Compound	Symmetry	Method	Result
Y2Ge	P-62m	GGA-PBEsol	density 5.62 g/cm³; energy above competing phases 85 meV/atom; states at Fermi level 1.07 per eV per atom
SrGaSiH	P3m1	r²SCAN	density 4.13 g/cm³; energy above competing phases -17 meV/atom; cohesive energy 3.42 eV/atom